Computed values

Task: estimate the r2SCAN+rVV10 result for the reaction Ru(EtCp)(NC4H4) → C11H12NRu* + H* (by C-H scission, on the surface's metal atoms; Ru(EtCp)(NC4H4) = (ethylcyclopentadienyl)(pyrrolyl)ruthenium) at a full inhibitor layer of bis(dimethylamino)dimethylsilane (bound by SiMe2(NMe2)2 → SiC4H12N* + C2H6N*; 1.1 per nm²) on bare TiN(100) (1.78 nm² cell) (remark: not checked against measurements; an unconfirmed saddle; its electronic state is in doubt).
Answer: activation energy E$_{a}$ referenced to the adsorbed state 1.75 eV

Task: estimate the transition-state theory on optB88-vdW//r2SCAN+rVV10 result for bis(ethylcyclopentadienyl)ruthenium adsorbed on a full inhibitor layer of imidazole (bound by imidazole → C3H3N2* + ½ H2; 4.4 per nm²), less one molecule per cell, on clean Ru(0001) (1.57 nm² slab cell, gas phase at 10 Pa) (remark: not checked against measurements; with estimated vibrations).
Answer: log10(equilibrium coverage) of the molecularly adsorbed species at 250 °C, as a fraction of sites and with reactions neglected -5.4

Q: What does transition-state theory on HSE06-D3(BJ)//r2SCAN+rVV10 give for trichloro(propyl)silane adsorbed on amorphous HfO$_{2}$ surface with an OH density of 6.7 nm⁻² (1.19 nm² slab cell, gas phase at 10 Pa) (remark: not checked against measurements; includes a rearrangement of the surface; one patch of a glass that a learned potential made)?
A: The log10(equilibrium coverage) of the molecularly adsorbed species at 250 °C, as a fraction of sites and with reactions neglected is -4.6.

Q: What does r2SCAN+rVV10 give for the reaction Co(C5H5)* + H2 → CoH* + CpH on methylated amorphous SiO2 (a model of SiOCH), with 2.8 Si-CH3 and 1.4 OH per nm², carrying the product of O-H* + CoCp2 → O-Co(C5H5)* + CpH (1.45 nm² supercell) (remark: not checked against measurements; one patch of a glass that a learned potential made; the precursor's own reaction is doubtful; the slab may have a lower form)?
A: The adsorbed-product state energy with respect to the isolated reactants is 0.25 eV, the reaction energy to the fully separated products, referenced to the separated reactants is 2.10 eV and the desorption energy of the gaseous by-product is 1.85 eV.